Computed values

According to rev-vdW-DF2, CHC* on Si-terminated t-WSi₂(112) has a d(C_ads–Si_surf), shortest of 1.86 Å, a d(C_ads–W_surf), shortest of 2.25 Å, a d_C–C of the adsorbed species of 1.45 Å and a C–H bond length in the adsorbate of 1.10 Å.
According to LAK on r2SCAN geometries, an O atom (bonded to 1 In, 1 Ga and 1 Zn; to 1 In, 1 Ga and 2 Zn without the defect; 2.72 Å from the defect) at an O vacancy (charge 0; the missing O was bonded to 2 In and 1 Zn; nearest metals In at 1.6 Å, In at 1.7 Å, Zn at 2.2 Å, Ga at 3.2 Å and Zn at 3.3 Å) in amorphous InGaZnO₄ with a low mass density of 5.24 g cm⁻³ (remark: such values missed their lab check; a learned potential made the glass) has a ¹⁷O NMR quadrupolar coupling parameter C_Q of 4.31 MHz.
At the HSE06-D3(BJ)//r2SCAN+rVV10 level, the reaction Si-H* + HfCpCl3 → Si-HfCl3* + CpH (HfCpCl3 = trichloro(cyclopentadienyl)hafnium) on H/Si(100)-(2×1) at one H per dimer atom (slab cell with a surface area of 1.18 nm²) (remark: not checked against measurements) shows an energy of the adsorbed products relative to the separated reactants of 0.80 eV, a reaction energy including product desorption, relative to the separated reactants of 1.24 eV and a desorption energy E_des of the gas-phase product of 0.44 eV.
According to LC-ωPBE-D3(BJ)/SMD//B3LYP-D4, the aqueous cleavage of the Si-H bond of Si-H at a corner of a ten-atom cage cut from silicon and capped with H, as on a (111) face (a cluster model of silicon) by water (3 further explicit waters, in pure water, associative path) (remark: this method missed its lab check) has a Gibbs free energy of activation ΔG‡ at 25 °C for the greatest climb from the reactants or any previously reached minimum of 152.5 kJ/mol and a lg(k/s⁻¹) per bond from Eyring theory in pure H2O at 25 °C of -13.9.
At the r2SCAN-D4//ωB97X-D3(BJ) level, the ionizing electron collision that splits a free TiF molecule to give F + Ti⁺ + 2e (remark: not checked against measurements) shows an Eth (thermochemical, 0 K) of 12.68 eV.
According to RPBE//rev-vdW-DF2, the reaction AlH(acac)* → Al(acac)* + H* on Co(0001) (acac: acetylacetonate) (remark: the top lies below the separated reactants or products) has a transition-state energy relative to the adsorbed reactant of -0.03 eV.
According to scalar-relativistic r2SCAN, an isolated pair of neutral Se and Zr atoms (lowest electronic state found, relative to the separate atoms) (remark: not checked against measurements) has an E_int at R = 0.7 Å of 651.4 eV, an E_int at R = 0.8 Å of 400.0 eV and an E_int at R = 0.9 Å of 257.3 eV.
At the r²SCAN level, (N_O + F) near the a-SiO₂/a-InGaZnO₄ interface (model 2) (a-InGaZnO₄ side of interface 1, d = 3.5 Å) (remark: one site in one model; a metastable level in HSE06; the glass itself may hold the carrier; includes a wider rearrangement of the stack; the same calculation in HSE06 missed its lab check) shows an Et − Ev (-1/-2), a-InGaZnO₄ of 0.62 eV.
At the rev-vdW-DF2//r2SCAN+rVV10 level, the reaction [C7H7N]H* + HfCl4 → [C7H7N]HfCl3* + HCl at a full inhibitor layer of p-toluidine (bound by toluidine → C7H8N* + ½ H2; 2.0 per nm²) on bare W(110) surface (slab cell with a surface area of 1.48 nm²) (remark: not checked against measurements) shows a transition-state level, with the zero of energy at the separated reactants of 0.55 eV, a transition-state energy relative to the adsorbed state of 1.71 eV, an energy of the adsorbed products relative to the separated reactants of 0.42 eV and a reaction energy including product desorption, relative to the separated reactants of 0.73 eV.
At the DFT-LDA level, a perovskite SrTiO₃/SrHfO₃ (111) superlattice (repeat unit of 3 + 1 cation layers, cell fully relaxed in P-1, pseudocubic a, b, c from shortest to longest) (remark: not checked against measurements) shows an a of 3.883 Å, a cell parameter along the b axis of 3.886 Å, a unit-cell dimension c of 3.937 Å, a volume per formula unit of 59.41 Å^3, an average cation–anion–cation bond angle between linked octahedra of 166.8 deg and a largest deviation of α, β or γ from 90° of 0.2 deg.
At the ωB97M-V//PBE0-D3(BJ) level, the gas-phase reaction CdBr2 → CdBr + Br shows a DH_298 (bond dissociation enthalpy) of 332.4 kJ/mol, a free energy change ΔG for the reaction at 298 K, 1 bar of 291 kJ/mol, a free energy change ΔG for the reaction at 500 K, 1 bar of 262 kJ/mol and a free energy change ΔG for the reaction at 700 K, 1 bar of 232 kJ/mol.
At the ωB97M(2)//PBE0-D3(BJ) level, the gas-phase reaction Nb(CH3O)5 → Nb(CH3O)3(HCHO) + CH3OH (remark: not checked against measurements) shows a reaction enthalpy at 298 K of 157.4 kJ/mol.
According to ωB97M-V//r2SCAN+rVV10, the reaction Hf(NMe2)4 → HfC8H24N4(H)* (in which the surface's O-H bond parts, with what it took from the surface in brackets; Hf(NMe2)4 = tetrakis(dimethylamido)hafnium) at a full inhibitor layer of butanethiol (bound by BuSH + OH* → C4H9S* + H2O; 3.3 per nm²), less one molecule per cell, on a-HfO₂ with a surface OH coverage of 6.7 per nm² (slab cell with a surface area of 1.19 nm²) (remark: not checked against measurements; from a constrained structure, not a true saddle; one patch of a glass that a learned potential made) has a transition-state level, with the zero of energy at the separated reactants of -1.18 eV and a TS energy on the inhibited surface relative to that on the uninhibited surface, each at its best site of 1.46 eV.
At the r2SCAN+rVV10 level, the reaction La* + 3 Cl* + CO(g) → La vacancy + LaCl3(CO)(g) at a top La atom (originally bonded to 8 Cl) on LaCl₃ (10-10) (A = 1.96 nm² per surface cell) (remark: not checked against measurements) shows an overall reaction energy, normalized per atom removed of 4.41 eV.
At the r2SCAN (VASP) level, substitutional O on the As site at the (111) extrinsic stacking fault in GaAs in F-43m (net charge +1 e) (remark: not checked against measurements; uncertain by about 0.005 eV from the potential step across the fault) shows a dopant segregation energy at the site closest to the fault plane, taken from the side of the polar fault with the lower dopant energy, negative values meaning segregation is favored of 0.021 eV and a dopant segregation energy at the most favorable site near the fault, taken from the side of the polar fault with the lower dopant energy, negative values meaning segregation is favored of -0.049 eV.
According to LAK on r2SCAN geometries, the O atom (of those within 4 Å) whose 1s level changes most at an O vacancy (charge 0) in amorphous ternary oxide containing indium and zinc in a mole ratio of 1 to 2 (remark: such values missed their lab check; a learned potential made the glass; some sites may ionize in a larger cell; some sites aren't minima in HSE06; some sites include a lasting rearrangement of the glass) has a ¹⁷O C_Q magnitude (mean of 8 sites) of 3.50 MHz, a lower end of the range of ¹⁷O C_Q magnitudes across 8 sites of 1.64 MHz, a ¹⁷O NMR quadrupolar coupling magnitude abs(C_Q), highest of 8 sites of 5.22 MHz and a 1σ dispersion in the magnitude of C_Q (e²qQ/h) for ¹⁷O over 8 sites of 1.44 MHz.
At the CCSD(T)//ωB97X-D3(BJ) level, the gas-phase dissociative electron attachment e⁻ + SbH2(SiMe3) → SbH2⁻ + SiMe3 (remark: not checked against measurements) shows an Eth (thermochemical, 0 K) of 1.25 eV.
According to PBEsol (partly with r2SCAN force constants) + T-matrix and Boltzmann transport, Li in an interstitial position in sapphire (Al₂O₃) (defects of charge +1 at 1×10²⁰ cm⁻³, 300 K, single-mode relaxation time approximation, no scattering by free electrons or holes) (remark: the same calculation in r2SCAN missed its lab check on dopants that give free carriers; the defect's scattering is probably a little low) has a frequency below which phonons carry 50% of the heat of 4.6 THz and a phonon mean free path Λ corresponding to a normalized cumulative thermal conductivity of 50% of 54 nm.
At the LAK on r2SCAN geometries level, an O atom (bonded to 3 Ga; 3.29 Å from the defect) at an O vacancy (charge 0; the missing O was bonded to 3 Ga; nearest metals Ga at 1.6 Å, Ga at 1.6 Å, Ga at 2.3 Å, Ga at 3.3 Å and Ga at 3.7 Å) in amorphous ternary oxide containing gallium and zinc in a mole ratio of 5 to 1 (remark: such values missed their lab check; a learned potential made the glass) shows a ¹⁷O NMR quadrupolar coupling parameter C_Q of 5.92 MHz.
At the harmonic transition-state theory on rev-vdW-DF2 level, the reaction Rh(Me-amd)(CO)2* + H* → Rh(CO)2* + HMe-amd* on Si-terminated MnP-type RhSi(011) (axes b < a < c) (HMe-amd: N,N'-dimethylacetamidine, Me-amd: N,N'-dimethylacetamidinate) (remark: this method missed its lab check on barriers) shows a base-10 logarithm of the per-site forward rate constant in s⁻¹ at 200 °C and unit coverages of 7.7, a base-10 logarithm of the per-site forward rate constant in s⁻¹ at 300 °C and unit coverages of 8.5, a base-10 logarithm of the per-site forward rate constant in s⁻¹ at 400 °C and unit coverages of 9.2 and a log10 of the reverse rate constant in s⁻¹ at 300 °C, per site at unit coverages of 3.1.
According to r²SCAN, an In atom (bonded to 6 O at 2.07 to 2.29 Å) in a-InGaZnO (In:Ga:Zn = 2:3:1) (quenched structure 1, no defects) (remark: such values missed their lab check, which had only other elements; a learned potential made the glass) has a ¹¹⁵In quadrupolar coupling constant C_Q of 96 MHz and an EFG asymmetry parameter η of 0.65.
According to ωB97M-V//ωB97X-D3(BJ), the gas-phase bond fission of MnI(CO)₃ yielding Mn(CO)₃ + I (remark: not checked against measurements; the double hybrid and the other functionals disagree; a ground state's spin is unsure) has a dissociation energy at 0 K of 2.85 eV.
At the rev-vdW-DF2 level, Co(CH₂CHCH)(CO)₃ adsorbed on CoSi(100) exposing both Co and Si atoms (remark: this method missed its lab check) shows a reaction energy to form it from solid cobalt and gaseous CH₄, H₂O and H₂ of 6.97 eV.
At the r²SCAN level, amorphous indium tin zinc oxide with In:Sn:Zn = 3:1:2 (remark: a learned potential made the glass; not checked against measurements) shows a proportion of O atoms with CN = 3 of 32 %, a proportion of O atoms with CN = 4 of 67 % and a proportion of O atoms with CN = 5 of 1 %.